Formula	Space group	Functional	Result
tetragonal HfZr12In3	#123	r2SCAN	Hf 5d orbital occupancy per atom 2.9; occupied Hf 5d band center relative to the Fermi level -1.45 eV; Zr 4d orbital occupancy per atom 3.1; occupied Zr 4d band center relative to the Fermi level -1.42 eV; In 5s orbital occupancy per atom 1.1; occupied In 5s band center relative to the Fermi level -6.28 eV
orthorhombic Na2CdCl4	#55	r2SCAN	elastic constant C44 15.6 GPa; elastic constant C55 9.5 GPa; elastic constant C66 12.4 GPa
hexagonal VPtSi	#194	r²SCAN + SOC	orbital moment of V for c-axis magnetisation 0.017 μ_B; orbital moment of V for a-axis magnetisation -0.012 μ_B
tetragonal Ta14V	#136	r2SCAN	DOS at EF 0.74 per eV per atom
orthorhombic Ca2NiSi	#38	r2SCAN	Ni 3d orbital occupancy per atom 9.1; occupied Ni 3d band center relative to the Fermi level -1.69 eV; Si 3p orbital occupancy per atom 4.0; occupied Si 3p band center relative to the Fermi level -2.31 eV
tetragonal Zr4Au3In	#123	r2SCAN	net magnetic moment μ 0.00 Bohr magnetons per atom
rhombohedral Ce6PaS12	#148	r²SCAN+rVV10	Bader partial charge averaged over Ce sites 1.94 e; Bader partial charge averaged over Pa sites 2.36 e; Bader partial charge averaged over S sites -1.17 e
K2TeCl5	Cmcm	r²SCAN+rVV10	plasma frequency ωp 2.28 eV; Fermi-surface rms average of vF 9.80 ×10⁵ m/s; product of electrical resistivity ρ and carrier mean free path λ 92.7 ×10⁻¹⁶ Ω m²; min. plasma freq. 0.02 eV; ħω_p (max) 3.94 eV; ρ × λ (best axis) 30.9 ×10⁻¹⁶ Ω m²
PtIn2	Fm-3m	r2SCAN	real dielectric function ε1(633 nm) -12; imaginary part of the dielectric function at 633 nm 5.3
C12H18N2O2	C2/c	r²SCAN+rVV10	computed Eg (direct) 3.39 eV
ScMg3Cu8	P3m1	r2SCAN	real dielectric function ε1(633 nm) -13; imaginary part of the dielectric function at 633 nm 16
rhombohedral Dy6TeO12	#148	r2SCAN	shortest Te–O distance 1.95 Å; shortest Dy–O distance 2.19 Å
tetragonal barium zinc fluoride	#140	r2SCAN	ab-plane hole mass 12 m_e; hole effective mass along the c axis 3.9 m_e
rhombohedral LaZr3F15	#160	r2SCAN	me* 18.00 m_e
orthorhombic Rb2TeOF4	#63	r2SCAN	fluorine electric field gradient (Vzz) 8.93 ×10²¹ V/m²; asymmetry parameter of the electric field gradient at F 0.33
tetragonal Mg3Au13	#99	r2SCAN	formation energy -0.31 eV/atom